Calculated properties

Ti2IrRh (Cmcm)
functional: PET-MAD-S 1.6 (machine-learned potential)
remark: without LO-TO splitting
top optical phonon: 269 cm⁻¹

trigonal In₃PSb₂(112̄0) surface (P3̄m1), 6.0 Å film
functional: HISS
work function: 4.3 eV

cubic strontium(111) surface (Im3̄m), 5.4 Å film
functional: PBEsol
work function: 2.3 eV
experimental value: Sr (fcc, Fm-3m): work function = 2.74 eV (photoelectric)

rhombohedral Zr₄SnS₈ (R3̄m), Bi_{Zr} (site 1 of 2), 1 in 8
functional: SG4
density of states within about 0.4 eV of the Fermi level: 0.373 states/eV per atom

Cd4HgS4Se (R3m), (11-20) surface, 8.3 Å film
functional: HISS+SOC
ionization potential: 6.7 eV

monoclinic TaSnS₄ (P2₁/m), nanosheet, 2 layers
functional: r²SCAN+rVV10
cleavage energy: 0.3 J/m²

trigonal discandium carbide (P3̄m1), Mg_{Sc}, 1 in 18
functional: r2SCAN
density of states within about 0.4 eV of the Fermi level: 0.671 states/eV per atom

rhombohedral Y₄Ag₂ZnAl (R3̄m)
functional: BEEF-vdW
remark: doubtful: it includes the strain energy of another functional's geometry
energy of formation: -0.3 eV per atom

hexagonal Co₂AgAl (P6̄m2), Pb_{Ag}, 1 in 9
functional: r2SCAN
remark: doubtful: it includes the strain energy of another functional's geometry
substitution energy: 0.5 eV

BaI4 (P-1), (100) surface, 17.2 Å film
functional: HSE06
ionization potential: 6.6 eV

rhombohedral Zr₂V₃Ir (R3̄m)
functional: AM05
calculated band gap: 0.0 eV

tetragonal MnRhAsO (P4/nmm), Cl_{O}, 1 in 8
functional: r2SCAN
substitution energy: 2.5 eV

BeZnTe2 (P-4m2), neutral Be-on-Te antisite, 32-atom cell
functional: revPBE0
calculated widest gap near the Fermi level: 1.523 eV
calculated gap between filled and empty levels: 1.523 eV
net spin moment of the cell: 2 μB
largest spin moment on one atom: 0.440 μB

hexagonal LaScNiP₂ (P6₃mc), neutral V_{La}, 30-atom cell
functional: r2SCAN
mean outward shift of the defect site's first shell of neighbours: 0.048 Å
largest shift of a host atom: 0.092 Å

hexagonal Ti₄SnC₂P (P6̄m2)
functional: HSE06
remark: doubtful: it includes the strain energy of another functional's geometry
energy of formation: -1.0 eV per atom

Ti₂VSn, thin (110)-oriented layer, about 12 Å thick (on the ordered crystal's own axes)
functional: LDA
work function: 4.4 eV